Simulation summary

With PET-OMat-S (machine-learned potential), we obtain for SnV$_2$ (I4/mmm) a V/N of 16.0 A^3/atom.

Calculations on Sr9Cd4Bi9 (Pbam) with optB88-vdW yield a V/N of 36.1 A^3/atom.